Relaxed structures from a DFT study of these cases:
- a 2-atom Fe cluster on hydroxylated monoclinic HfO2(-111), with 2.3 terminal OH and 2.3 bridging OH per nm²
- a single Fe adatom on hydroxylated monoclinic HfO2(-111), with 2.3 terminal OH and 2.3 bridging OH per nm²
- a 3-atom Fe cluster on hydroxylated monoclinic HfO2(-111), with 2.3 terminal OH and 2.3 bridging OH per nm²
- a 4-atom Fe cluster on hydroxylated monoclinic HfO2(-111), with 2.3 terminal OH and 2.3 bridging OH per nm²
- a 5-atom Fe cluster on hydroxylated monoclinic HfO2(-111), with 2.3 terminal OH and 2.3 bridging OH per nm²
- a 6-atom Fe cluster on hydroxylated monoclinic HfO2(-111), with 2.3 terminal OH and 2.3 bridging OH per nm²

They can include metastable forms and reference structures, such as a clean host or a free molecule. Learned potentials proposed many of the starting structures, and made any amorphous part.

A slab (Fe2H12Hf36O78, net moment 6 μB), relaxed in PBEsol with the first 45 atoms held:
128
Lattice="11.8704 0 0 -4.9449 11.0328 0 0 0 29.8" pbc="T T F"
H 5.752 0.768 2.002
H 0.146 4.445 2.002
H 6.412 8.123 2.002
O 6.536 0.736 2.554
O 0.931 4.414 2.554
O 7.197 8.091 2.554
H 7.313 2.318 2.788
H 1.708 5.995 2.788
H -3.897 9.673 2.788
O 7.826 3.063 3.194
O 2.221 6.74 3.194
O -3.384 10.418 3.194
O 10.59 0.437 3.717
O 4.985 4.115 3.717
O -0.62 7.792 3.717
O 4.18 0.523 3.891
O -1.425 4.201 3.891
O 4.84 7.878 3.891
O 1.743 1.993 4.308
Hf 9.5 2.306 4.263
O 8.008 5.67 4.308
Hf 3.895 5.984 4.263
O 2.403 9.348 4.308
Hf -1.71 9.662 4.263
Hf 6.26 0.164 4.484
O 8.253 0.694 4.527
Hf 3.756 2.563 4.467
Hf 0.655 3.842 4.484
O 2.648 4.372 4.527
Hf -1.849 6.241 4.467
Hf 6.92 7.519 4.484
O -2.957 8.05 4.527
Hf 4.416 9.918 4.467
Hf 0.508 0.409 4.787
Hf 6.773 4.087 4.787
Hf 1.168 7.764 4.787
O 5.818 2.115 5.187
O 0.212 5.793 5.187
O 6.478 9.47 5.187
O -0.556 2.245 5.378
O 5.71 5.923 5.378
O 0.105 9.6 5.378
O 8.502 3.201 5.728
O 2.897 6.879 5.728
O -2.708 10.556 5.728
O 3.702 2.792 6.433
O -1.903 6.466 6.442
O 4.374 10.133 6.428
O 6.614 0.163 6.773
O 1.011 3.85 6.804
O 7.29 7.5 6.812
O 0.212 0.298 6.94
O 6.47 3.98 6.939
O 0.867 7.654 6.945
Hf 5.488 1.977 7.282
Hf -0.14 5.672 7.327
Hf 6.167 9.321 7.289
Hf -0.264 2.296 7.535
Hf 0.394 9.644 7.535
O 4.209 0.417 7.565
O -1.397 4.084 7.572
Hf 6.003 5.966 7.561
O 4.882 7.771 7.585
O 9.634 1.69 7.689
O 4.017 5.363 7.69
Hf 2.908 7.177 7.736
O -1.571 9.035 7.728
Hf -2.704 10.847 7.745
Hf 8.501 3.499 7.758
Hf 8.37 0.138 7.959
Hf 2.753 3.803 7.996
Hf -2.812 7.447 8.049
O 1.76 1.808 8.335
O 2.443 9.168 8.309
O 8.008 5.463 8.382
O 7.226 1.951 8.508
O -3.966 9.299 8.528
O 1.637 5.643 8.55
O 4.531 2.977 8.849
O 5.219 10.357 8.832
O -1.09 6.574 8.908
O 0.438 10.027 9.54
O -0.25 2.627 9.566
O 5.956 6.239 9.596
O 8.811 3.498 9.915
O 3.224 7.246 9.892
O -2.429 10.944 9.897
O 8.058 0.006 10.051
O 2.398 3.665 10.11
O -3.199 7.314 10.139
Hf 2.171 9.09 10.428
Hf 1.484 1.703 10.476
Hf 7.71 5.359 10.528
Hf 2.027 5.676 10.749
O 5.617 1.393 10.801
Hf 7.598 1.924 10.808
Hf 4.495 3.196 10.807
O 0.842 7.542 10.767
O 6.236 8.755 10.767
Hf -3.627 9.293 10.786
Hf 5.159 10.573 10.789
O 0.245 0.103 11.032
Hf -1.261 3.488 11.049
O 6.514 3.755 11.035
O 0.096 5.064 11.021
Hf -1.155 6.894 11.013
Hf -0.621 10.846 11.005
Hf 4.986 7.157 11.087
O 4.048 5.174 11.343
O -1.572 9.005 11.27
O 9.669 1.585 11.451
O 3.259 1.664 11.564
O 9.491 5.259 11.57
O 3.921 9.073 11.551
O 0.345 2.578 12.141
O 6.666 6.411 12.111
O 1.048 9.991 12.118
H 7.216 7.207 12.469
H 1.603 10.783 12.511
H 0.049 1.796 12.643
O 2.345 6.619 12.636
O 7.32 1.11 12.688
O 8.009 8.591 12.691
Fe 0.837 7.928 12.846
H 8.136 1.037 13.21
H -3.02 8.393 13.161
H 2.766 6.116 13.352
Fe -0.826 7.166 13.812

A slab (Fe2H12Hf36O78, net moment 6 μB), relaxed in rev-vdW-DF2 with the first 45 atoms held:
128
Lattice="11.8704 0 0 -4.9449 11.0328 0 0 0 29.8" pbc="T T F"
H 5.752 0.768 2.002
H 0.146 4.445 2.002
H 6.412 8.123 2.002
O 6.536 0.736 2.554
O 0.931 4.414 2.554
O 7.197 8.091 2.554
H 7.313 2.318 2.788
H 1.708 5.995 2.788
H -3.897 9.673 2.788
O 7.826 3.063 3.194
O 2.221 6.74 3.194
O -3.384 10.418 3.194
O 10.59 0.437 3.717
O 4.985 4.115 3.717
O -0.62 7.792 3.717
O 4.18 0.523 3.891
O -1.425 4.201 3.891
O 4.84 7.878 3.891
O 1.743 1.993 4.308
Hf 9.5 2.306 4.263
O 8.008 5.67 4.308
Hf 3.895 5.984 4.263
O 2.403 9.348 4.308
Hf -1.71 9.662 4.263
Hf 6.26 0.164 4.484
O 8.253 0.694 4.527
Hf 3.756 2.563 4.467
Hf 0.655 3.842 4.484
O 2.648 4.372 4.527
Hf -1.849 6.241 4.467
Hf 6.92 7.519 4.484
O -2.957 8.05 4.527
Hf 4.416 9.918 4.467
Hf 0.508 0.409 4.787
Hf 6.773 4.087 4.787
Hf 1.168 7.764 4.787
O 5.818 2.115 5.187
O 0.212 5.793 5.187
O 6.478 9.47 5.187
O -0.556 2.245 5.378
O 5.71 5.923 5.378
O 0.105 9.6 5.378
O 8.502 3.201 5.728
O 2.897 6.879 5.728
O -2.708 10.556 5.728
O 3.696 2.785 6.447
O 4.367 10.129 6.444
O -1.909 6.462 6.459
O 6.619 0.156 6.789
O 1.014 3.847 6.819
O 7.292 7.497 6.828
O 0.207 0.293 6.958
O 6.467 3.977 6.957
O 0.865 7.649 6.965
Hf 5.49 1.978 7.303
Hf -0.14 5.673 7.349
Hf 6.166 9.324 7.312
O 4.209 0.414 7.595
Hf -0.265 2.29 7.561
O -1.397 4.082 7.604
Hf 6.002 5.961 7.589
O 4.881 7.769 7.618
Hf 0.393 9.639 7.562
O 9.632 1.68 7.701
O 4.014 5.355 7.703
O -1.574 9.024 7.739
Hf 8.499 3.489 7.776
Hf 2.907 7.17 7.754
Hf -2.706 10.839 7.764
Hf 8.366 0.127 7.996
Hf 2.751 3.791 8.024
Hf -2.818 7.438 8.081
O 1.762 1.8 8.366
O 8.012 5.457 8.414
O 2.445 9.16 8.35
O 7.222 1.944 8.538
O 1.632 5.637 8.587
O -3.972 9.292 8.563
O 4.537 2.973 8.889
O 5.22 10.353 8.878
O -1.087 6.573 8.95
O -0.261 2.603 9.611
O 5.951 6.22 9.642
O 0.424 9.994 9.586
O 3.226 7.233 9.933
O -2.421 10.929 9.933
O 8.813 3.488 9.953
O 3.106 11.029 10.111
O 2.396 3.651 10.153
O -3.205 7.303 10.197
Hf 1.482 1.69 10.525
Hf 2.167 9.071 10.482
Hf 7.712 5.342 10.572
O 5.617 1.37 10.839
Hf 2.023 5.662 10.806
O 6.233 8.733 10.811
Hf 7.597 1.914 10.887
Hf 4.494 3.18 10.861
O 0.845 7.53 10.853
Hf -3.631 9.283 10.855
Hf 5.157 10.562 10.85
O 0.243 0.098 11.077
Hf -1.266 3.47 11.111
O 6.511 3.747 11.092
O 0.086 5.051 11.055
Hf -1.159 6.879 11.067
Hf 4.977 7.142 11.149
Hf -0.627 10.831 11.065
O -1.571 8.986 11.347
O 4.051 5.157 11.403
O 9.675 1.571 11.519
O 3.254 1.645 11.64
O 9.481 5.24 11.648
O 3.913 9.055 11.627
O 0.377 2.598 12.21
O 6.657 6.378 12.193
O 1.041 9.964 12.195
H 7.189 7.142 12.582
H 1.571 10.719 12.62
O 2.349 6.579 12.717
O 7.312 1.195 12.797
H 0.139 1.865 12.805
O -3.882 8.677 12.791
Fe 0.784 7.853 13.006
H -3.064 8.539 13.31
H 8.104 1.158 13.357
H 2.784 6.06 13.413
Fe -0.884 7.03 13.94

A slab (Fe3H12Hf36O78, net moment 10 μB), relaxed in r2SCAN+rVV10 with the first 45 atoms held:
129
Lattice="11.8704 0 0 -4.9449 11.0328 0 0 0 29.8" pbc="T T F"
H 5.752 0.768 2.002
H 0.146 4.445 2.002
H 6.412 8.123 2.002
O 6.536 0.736 2.554
O 0.931 4.414 2.554
O 7.197 8.091 2.554
H 7.313 2.318 2.788
H 1.708 5.995 2.788
H -3.897 9.673 2.788
O 7.826 3.063 3.194
O 2.221 6.74 3.194
O -3.384 10.418 3.194
O 10.59 0.437 3.717
O 4.985 4.115 3.717
O -0.62 7.792 3.717
O 4.18 0.523 3.891
O -1.425 4.201 3.891
O 4.84 7.878 3.891
O 1.743 1.993 4.308
Hf 9.5 2.306 4.263
O 8.008 5.67 4.308
Hf 3.895 5.984 4.263
O 2.403 9.348 4.308
Hf -1.71 9.662 4.263
Hf 6.26 0.164 4.484
O 8.253 0.694 4.527
Hf 3.756 2.563 4.467
Hf 0.655 3.842 4.484
O 2.648 4.372 4.527
Hf -1.849 6.241 4.467
Hf 6.92 7.519 4.484
O -2.957 8.05 4.527
Hf 4.416 9.918 4.467
Hf 0.508 0.409 4.787
Hf 6.773 4.087 4.787
Hf 1.168 7.764 4.787
O 5.818 2.115 5.187
O 0.212 5.793 5.187
O 6.478 9.47 5.187
O -0.556 2.245 5.378
O 5.71 5.923 5.378
O 0.105 9.6 5.378
O 8.502 3.201 5.728
O 2.897 6.879 5.728
O -2.708 10.556 5.728
O 3.692 2.77 6.433
O -1.893 6.446 6.433
O 4.359 10.13 6.435
O 6.612 0.154 6.795
O 1.02 3.832 6.807
O 7.268 7.507 6.791
O 0.201 0.296 6.938
O 0.872 7.65 6.947
O 6.471 3.98 6.951
Hf 5.476 1.994 7.315
Hf -0.105 5.651 7.29
Hf 6.148 9.338 7.295
Hf -0.269 2.28 7.544
Hf 0.392 9.638 7.545
O 4.222 0.403 7.608
O -1.376 4.091 7.611
Hf 5.988 5.963 7.589
O 4.879 7.774 7.603
O 9.622 1.68 7.673
Hf 8.514 3.494 7.739
O 4.015 5.364 7.714
Hf 2.92 7.183 7.749
O -1.586 9.029 7.674
Hf -2.698 10.844 7.745
Hf 8.357 0.117 7.989
Hf 2.789 3.762 8.027
Hf -2.849 7.471 7.971
O 8.052 5.478 8.331
O 2.429 9.166 8.346
O 1.751 1.78 8.352
O 7.24 1.955 8.524
O 1.638 5.631 8.538
O -3.985 9.303 8.506
O 4.521 2.947 8.858
O -1.051 6.658 8.85
O 5.195 10.347 8.861
O -0.3 2.534 9.584
O 6.02 6.28 9.607
O 0.386 9.897 9.583
O 8.833 3.528 9.9
O 3.183 7.27 9.933
O -2.418 10.848 9.896
O 8.017 0.002 10.108
O 2.368 3.609 10.131
O -3.157 7.353 10.068
Hf 1.463 1.661 10.494
Hf 7.744 5.374 10.453
Hf 2.134 9.053 10.5
Hf 1.969 5.636 10.706
O 5.626 1.364 10.842
Hf 7.592 1.976 10.77
O -0.003 5.072 10.798
Hf -1.122 6.896 10.805
O 6.246 8.771 10.805
Hf -3.633 9.288 10.78
Hf 5.146 10.577 10.824
Hf 4.459 3.155 10.944
O 6.509 3.802 10.853
O 0.232 0.095 11.002
Hf -1.266 3.469 11.045
O 0.894 7.452 11.005
Hf -0.622 10.809 11.047
O 4.023 5.249 11.131
Hf 4.97 7.189 11.152
O -1.551 8.925 11.415
O 9.611 1.58 11.451
O 3.221 1.548 11.566
O -2.333 5.338 11.556
O 3.903 9.065 11.584
O 0.408 2.686 12.12
O 6.883 6.453 12.097
O 1.046 10.012 12.143
H 7.391 7.28 12.417
H 0.972 3.363 12.537
O -3.851 8.668 12.729
H 1.541 10.668 12.652
O 1.969 5.161 12.782
O 7.29 2.04 12.876
Fe 3.983 4.89 13.156
H -3.033 8.627 13.231
H 8.09 1.947 13.403
Fe 5.836 3.445 13.393
H 1.386 5.601 13.406
Fe 5.888 5.831 13.755

A slab (Fe3H12Hf36O78, net moment 8 μB), relaxed in r2SCAN+rVV10 with the first 45 atoms held:
129
Lattice="11.8704 0 0 -4.9449 11.0328 0 0 0 29.8" pbc="T T F"
H 5.752 0.768 2.002
H 0.146 4.445 2.002
H 6.412 8.123 2.002
O 6.536 0.736 2.554
O 0.931 4.414 2.554
O 7.197 8.091 2.554
H 7.313 2.318 2.788
H 1.708 5.995 2.788
H -3.897 9.673 2.788
O 7.826 3.063 3.194
O 2.221 6.74 3.194
O -3.384 10.418 3.194
O 10.59 0.437 3.717
O 4.985 4.115 3.717
O -0.62 7.792 3.717
O 4.18 0.523 3.891
O -1.425 4.201 3.891
O 4.84 7.878 3.891
O 1.743 1.993 4.308
Hf 9.5 2.306 4.263
O 8.008 5.67 4.308
Hf 3.895 5.984 4.263
O 2.403 9.348 4.308
Hf -1.71 9.662 4.263
Hf 6.26 0.164 4.484
O 8.253 0.694 4.527
Hf 3.756 2.563 4.467
Hf 0.655 3.842 4.484
O 2.648 4.372 4.527
Hf -1.849 6.241 4.467
Hf 6.92 7.519 4.484
O -2.957 8.05 4.527
Hf 4.416 9.918 4.467
Hf 0.508 0.409 4.787
Hf 6.773 4.087 4.787
Hf 1.168 7.764 4.787
O 5.818 2.115 5.187
O 0.212 5.793 5.187
O 6.478 9.47 5.187
O -0.556 2.245 5.378
O 5.71 5.923 5.378
O 0.105 9.6 5.378
O 8.502 3.201 5.728
O 2.897 6.879 5.728
O -2.708 10.556 5.728
O 3.685 2.769 6.429
O -1.885 6.457 6.443
O 4.368 10.15 6.428
O 6.612 0.158 6.785
O 1.022 3.844 6.812
O 7.283 7.509 6.791
O 0.196 0.297 6.935
O 6.469 3.986 6.949
O 0.868 7.641 6.956
Hf 5.473 1.986 7.301
Hf -0.098 5.654 7.304
Hf 6.153 9.337 7.291
Hf -0.271 2.289 7.54
O 4.87 7.778 7.545
Hf 0.393 9.637 7.541
O 4.217 0.391 7.59
O -1.381 4.095 7.58
Hf 5.99 5.972 7.577
O 9.632 1.693 7.694
Hf 8.511 3.512 7.748
O 4.019 5.362 7.711
Hf 2.917 7.18 7.745
O -1.578 9.016 7.698
Hf -2.7 10.835 7.749
Hf 8.358 0.132 7.968
Hf 2.781 3.774 8.031
Hf -2.851 7.465 7.993
O 1.735 1.774 8.348
O 8.042 5.487 8.348
O 2.433 9.18 8.323
O 7.238 1.968 8.507
O -3.984 9.306 8.512
O 1.642 5.629 8.599
O 4.493 2.904 8.832
O 5.189 10.346 8.846
O -1.052 6.602 8.896
O -0.285 2.611 9.593
O 6.031 6.374 9.575
O 0.387 9.881 9.582
O 8.85 3.541 9.904
O 3.24 7.297 9.874
O -2.391 10.867 9.909
O 8.021 0.032 10.078
O 2.387 3.6 10.128
O -3.159 7.366 10.095
Hf 1.45 1.67 10.474
Hf 7.708 5.412 10.477
Hf 2.155 9.063 10.465
Hf 7.586 1.994 10.742
O 5.61 1.334 10.79
O 6.501 3.805 10.757
Hf 2.08 5.665 10.789
Hf -1.083 6.895 10.845
O 6.237 8.793 10.823
Hf -3.636 9.284 10.815
Hf 5.143 10.615 10.802
Hf 4.495 3.171 10.891
O 0.222 0.114 10.958
O 4.164 5.205 11.043
O 0.93 7.471 10.955
Hf -1.258 3.494 11.079
O 0.102 5.099 11.096
Hf 4.947 7.224 11.128
Hf -0.604 10.776 11.062
O -1.53 8.905 11.44
O 9.598 1.612 11.463
O -2.341 5.347 11.549
O 3.907 9.141 11.575
O 3.15 1.476 11.7
O 0.391 2.619 12.144
O 6.655 6.373 12.116
O 1.085 9.994 12.138
H 0.964 3.287 12.577
O 3.244 6.713 12.593
H 7.174 7.093 12.55
H 1.561 10.667 12.642
O 7.211 2.096 12.846
O -3.884 8.722 12.75
Fe 3.744 4.748 13.076
H 2.834 7.397 13.135
Fe 3.359 2.532 13.341
H -3.079 8.685 13.275
H 7.977 2.021 13.425
Fe 5.531 3.074 13.417

A slab (Fe3H12Hf36O78, net moment 8 μB), relaxed in r2SCAN+rVV10 with the first 45 atoms held:
129
Lattice="11.8704 0 0 -4.9449 11.0328 0 0 0 29.8" pbc="T T F"
H 5.752 0.768 2.002
H 0.146 4.445 2.002
H 6.412 8.123 2.002
O 6.536 0.736 2.554
O 0.931 4.414 2.554
O 7.197 8.091 2.554
H 7.313 2.318 2.788
H 1.708 5.995 2.788
H -3.897 9.673 2.788
O 7.826 3.063 3.194
O 2.221 6.74 3.194
O -3.384 10.418 3.194
O 10.59 0.437 3.717
O 4.985 4.115 3.717
O -0.62 7.792 3.717
O 4.18 0.523 3.891
O -1.425 4.201 3.891
O 4.84 7.878 3.891
O 1.743 1.993 4.308
Hf 9.5 2.306 4.263
O 8.008 5.67 4.308
Hf 3.895 5.984 4.263
O 2.403 9.348 4.308
Hf -1.71 9.662 4.263
Hf 6.26 0.164 4.484
O 8.253 0.694 4.527
Hf 3.756 2.563 4.467
Hf 0.655 3.842 4.484
O 2.648 4.372 4.527
Hf -1.849 6.241 4.467
Hf 6.92 7.519 4.484
O -2.957 8.05 4.527
Hf 4.416 9.918 4.467
Hf 0.508 0.409 4.787
Hf 6.773 4.087 4.787
Hf 1.168 7.764 4.787
O 5.818 2.115 5.187
O 0.212 5.793 5.187
O 6.478 9.47 5.187
O -0.556 2.245 5.378
O 5.71 5.923 5.378
O 0.105 9.6 5.378
O 8.502 3.201 5.728
O 2.897 6.879 5.728
O -2.708 10.556 5.728
O 3.7 2.788 6.435
O -1.906 6.458 6.438
O 4.378 10.137 6.429
O 6.612 0.159 6.781
O 1.014 3.842 6.795
O 7.29 7.505 6.813
O 0.213 0.3 6.945
O 6.463 3.976 6.937
O 0.861 7.652 6.954
Hf 5.489 1.982 7.293
Hf -0.125 5.665 7.312
Hf 6.158 9.328 7.289
Hf -0.264 2.292 7.54
O 4.212 0.418 7.569
O -1.39 4.081 7.575
Hf 5.998 5.958 7.553
O 4.887 7.768 7.588
Hf 0.386 9.644 7.575
O 9.638 1.679 7.691
O 4.019 5.358 7.682
Hf 2.907 7.171 7.736
O -1.584 9.032 7.725
Hf -2.686 10.863 7.745
Hf 8.508 3.487 7.752
Hf 8.362 0.132 7.965
Hf 2.754 3.801 8
Hf -2.821 7.439 8.03
O 1.768 1.815 8.341
O 2.466 9.164 8.295
O 8.015 5.45 8.36
O 7.225 1.952 8.503
O 1.63 5.636 8.54
O -3.971 9.312 8.537
O 5.222 10.339 8.846
O 4.534 2.979 8.866
O -1.106 6.562 8.883
O -0.244 2.629 9.575
O 5.965 6.223 9.595
O 0.447 10.01 9.569
O 8.815 3.49 9.914
O 3.25 7.217 9.886
O -2.415 10.96 9.917
O 8.067 0.013 10.061
O 2.41 3.686 10.117
O -3.247 7.285 10.129
Hf 2.165 9.069 10.405
Hf 1.5 1.715 10.49
Hf 7.736 5.335 10.5
O 0.859 7.521 10.717
Hf -3.629 9.321 10.694
Hf 7.583 1.919 10.836
Hf 4.496 3.211 10.829
Hf 2.017 5.69 10.785
O 6.269 8.751 10.829
Hf 5.153 10.574 10.799
O 5.61 1.403 10.857
Hf -1.13 6.844 10.929
O 0.243 0.107 11.013
O 6.51 3.766 11.013
O 0.082 5.061 11.024
O -1.566 8.909 11.028
Hf -1.266 3.465 11.058
Hf 4.994 7.148 11.066
Hf -0.628 10.848 11.132
O 4.03 5.218 11.42
O 9.691 1.576 11.451
O 3.94 9.038 11.539
O 3.254 1.699 11.578
O 9.496 5.25 11.579
O 6.671 6.351 12.133
O 1.217 9.976 12.068
O 0.376 2.607 12.153
H 7.248 7.018 12.544
H 1.7 10.704 12.545
H 0.148 1.884 12.746
O 2.058 6.568 12.705
O 7.37 1.26 12.755
O -3.593 8.846 12.758
Fe 0.654 8.064 13.052
Fe -1.581 8.786 13.076
H 8.175 1.245 13.278
H 2.552 6.169 13.426
H 7.682 9.206 13.418
Fe -0.311 8.739 14.935

A slab (Fe3H12Hf36O78, net moment 8 μB), relaxed in r2SCAN+rVV10 with the first 45 atoms held:
129
Lattice="11.8704 0 0 -4.9449 11.0328 0 0 0 29.8" pbc="T T F"
H 5.752 0.768 2.002
H 0.146 4.445 2.002
H 6.412 8.123 2.002
O 6.536 0.736 2.554
O 0.931 4.414 2.554
O 7.197 8.091 2.554
H 7.313 2.318 2.788
H 1.708 5.995 2.788
H -3.897 9.673 2.788
O 7.826 3.063 3.194
O 2.221 6.74 3.194
O -3.384 10.418 3.194
O 10.59 0.437 3.717
O 4.985 4.115 3.717
O -0.62 7.792 3.717
O 4.18 0.523 3.891
O -1.425 4.201 3.891
O 4.84 7.878 3.891
O 1.743 1.993 4.308
Hf 9.5 2.306 4.263
O 8.008 5.67 4.308
Hf 3.895 5.984 4.263
O 2.403 9.348 4.308
Hf -1.71 9.662 4.263
Hf 6.26 0.164 4.484
O 8.253 0.694 4.527
Hf 3.756 2.563 4.467
Hf 0.655 3.842 4.484
O 2.648 4.372 4.527
Hf -1.849 6.241 4.467
Hf 6.92 7.519 4.484
O -2.957 8.05 4.527
Hf 4.416 9.918 4.467
Hf 0.508 0.409 4.787
Hf 6.773 4.087 4.787
Hf 1.168 7.764 4.787
O 5.818 2.115 5.187
O 0.212 5.793 5.187
O 6.478 9.47 5.187
O -0.556 2.245 5.378
O 5.71 5.923 5.378
O 0.105 9.6 5.378
O 8.502 3.201 5.728
O 2.897 6.879 5.728
O -2.708 10.556 5.728
O 3.693 2.776 6.435
O -1.898 6.449 6.431
O 4.364 10.136 6.434
O 6.614 0.148 6.8
O 1.012 3.815 6.794
O 7.276 7.512 6.779
O 0.203 0.303 6.938
O 6.475 3.979 6.945
O 0.87 7.652 6.944
Hf 5.468 1.99 7.317
Hf -0.096 5.649 7.297
Hf 6.149 9.335 7.293
Hf -0.271 2.283 7.542
Hf 6.002 5.961 7.54
Hf 0.396 9.631 7.548
O 4.223 0.4 7.599
O -1.379 4.092 7.609
O 4.879 7.772 7.591
O 9.618 1.683 7.679
Hf 8.514 3.502 7.742
O 4.04 5.352 7.71
O -1.582 9.038 7.681
Hf -2.697 10.853 7.748
Hf 2.908 7.154 7.758
Hf 8.357 0.117 7.983
Hf 2.777 3.783 8.031
Hf -2.844 7.479 7.971
O 8.047 5.484 8.34
O 1.746 1.798 8.367
O 2.443 9.144 8.357
O 7.238 1.959 8.522
O 1.643 5.611 8.496
O -3.977 9.314 8.501
O -1.054 6.681 8.842
O 4.509 2.929 8.865
O 5.197 10.36 8.854
O -0.314 2.518 9.595
O 6.024 6.312 9.553
O 0.397 9.872 9.59
O 8.832 3.535 9.908
O 3.207 7.205 9.94
O -2.391 10.881 9.9
O -3.164 7.363 10.076
O 3.069 11.031 10.102
O 2.449 3.634 10.161
Hf 1.434 1.68 10.489
Hf 7.746 5.401 10.477
Hf 2.15 9.012 10.493
Hf 7.586 1.977 10.736
O -0.022 5.063 10.735
O 5.595 1.376 10.826
O 6.497 3.827 10.766
Hf -1.108 6.892 10.801
O 6.271 8.798 10.768
Hf -3.61 9.304 10.799
Hf 5.143 10.593 10.813
Hf 4.526 3.225 10.936
Hf 1.963 5.594 10.904
O 0.229 0.118 11.001
Hf 5.034 7.203 11.022
O 0.897 7.447 11.001
Hf -1.269 3.485 11.055
Hf -0.595 10.778 11.066
O 4.164 5.321 11.442
O -1.541 8.919 11.417
O 9.59 1.574 11.451
O -2.343 5.35 11.57
O 3.931 9.048 11.577
O 3.12 1.436 11.715
O 0.413 2.739 12.117
O 6.707 6.408 12.084
O 1.088 9.985 12.125
H 0.94 3.482 12.512
H 7.228 7.144 12.498
O -3.888 8.725 12.73
H 1.552 10.599 12.706
O 7.286 2.13 12.84
O 1.874 5.067 12.762
Fe 3.598 4.422 13.219
H -3.095 8.679 13.27
H 8.062 2.012 13.395
Fe 3.546 2.15 13.394
Fe 5.599 2.895 13.516
H 4.175 3.356 14.492

A slab (Fe3H12Hf36O78, net moment 8 μB), relaxed in PBEsol with the first 45 atoms held:
129
Lattice="11.8704 0 0 -4.9449 11.0328 0 0 0 29.8" pbc="T T F"
H 5.752 0.768 2.002
H 0.146 4.445 2.002
H 6.412 8.123 2.002
O 6.536 0.736 2.554
O 0.931 4.414 2.554
O 7.197 8.091 2.554
H 7.313 2.318 2.788
H 1.708 5.995 2.788
H -3.897 9.673 2.788
O 7.826 3.063 3.194
O 2.221 6.74 3.194
O -3.384 10.418 3.194
O 10.59 0.437 3.717
O 4.985 4.115 3.717
O -0.62 7.792 3.717
O 4.18 0.523 3.891
O -1.425 4.201 3.891
O 4.84 7.878 3.891
O 1.743 1.993 4.308
Hf 9.5 2.306 4.263
O 8.008 5.67 4.308
Hf 3.895 5.984 4.263
O 2.403 9.348 4.308
Hf -1.71 9.662 4.263
Hf 6.26 0.164 4.484
O 8.253 0.694 4.527
Hf 3.756 2.563 4.467
Hf 0.655 3.842 4.484
O 2.648 4.372 4.527
Hf -1.849 6.241 4.467
Hf 6.92 7.519 4.484
O -2.957 8.05 4.527
Hf 4.416 9.918 4.467
Hf 0.508 0.409 4.787
Hf 6.773 4.087 4.787
Hf 1.168 7.764 4.787
O 5.818 2.115 5.187
O 0.212 5.793 5.187
O 6.478 9.47 5.187
O -0.556 2.245 5.378
O 5.71 5.923 5.378
O 0.105 9.6 5.378
O 8.502 3.201 5.728
O 2.897 6.879 5.728
O -2.708 10.556 5.728
O 3.686 2.774 6.428
O -1.882 6.46 6.442
O 4.37 10.158 6.428
O 6.612 0.16 6.787
O 1.024 3.847 6.816
O 7.283 7.514 6.791
O 0.2 0.3 6.932
O 6.473 3.988 6.946
O 0.872 7.643 6.952
Hf 5.47 1.984 7.297
Hf -0.099 5.649 7.296
Hf 6.15 9.335 7.284
Hf -0.266 2.294 7.54
O 4.867 7.78 7.532
Hf 0.396 9.642 7.539
O 4.213 0.39 7.577
O -1.384 4.096 7.569
Hf 5.992 5.977 7.576
O 9.636 1.696 7.703
O 4.02 5.366 7.717
Hf 2.914 7.183 7.742
O -1.577 9.018 7.704
Hf -2.704 10.837 7.748
Hf 8.505 3.512 7.75
Hf 8.359 0.141 7.974
Hf 2.788 3.777 8.039
Hf -2.849 7.47 7.992
O 8.036 5.492 8.346
O 2.431 9.183 8.324
O 1.73 1.773 8.354
O 7.24 1.966 8.505
O -3.986 9.306 8.512
O 1.644 5.632 8.599
O 4.49 2.893 8.829
O 5.188 10.342 8.846
O -1.049 6.592 8.892
O -0.279 2.635 9.593
O 6.025 6.396 9.569
O 0.386 9.893 9.576
O 8.856 3.545 9.904
O 3.242 7.301 9.868
O -2.394 10.867 9.909
O 8.026 0.039 10.084
O 2.388 3.607 10.132
O -3.152 7.373 10.083
Hf 1.456 1.67 10.478
Hf 7.704 5.42 10.472
Hf 2.155 9.066 10.459
Hf 7.589 2.007 10.745
O 6.501 3.814 10.714
O 5.617 1.329 10.799
Hf 2.087 5.678 10.768
Hf -1.082 6.897 10.837
O 6.235 8.805 10.835
Hf -3.635 9.287 10.8
Hf 5.139 10.615 10.799
Hf 4.499 3.162 10.901
O 0.927 7.48 10.933
O 0.22 0.117 10.958
O 4.168 5.21 11.046
Hf -1.253 3.499 11.082
O 0.12 5.112 11.146
Hf 4.951 7.224 11.134
Hf -0.603 10.777 11.06
O -1.535 8.906 11.447
O 9.592 1.624 11.472
O -2.332 5.352 11.53
O 3.905 9.134 11.575
O 3.147 1.464 11.708
O 0.387 2.61 12.144
O 6.669 6.397 12.1
O 1.081 9.994 12.138
H 7.206 7.165 12.5
H 0.993 3.263 12.574
O 3.187 6.675 12.566
H 1.568 10.704 12.602
O 7.986 8.632 12.72
O 7.168 2.128 12.844
Fe 3.777 4.725 13.013
H 2.762 7.355 13.118
H -3.049 8.562 13.211
Fe 3.419 2.531 13.324
H 7.932 2.087 13.446
Fe 5.497 3.123 13.357
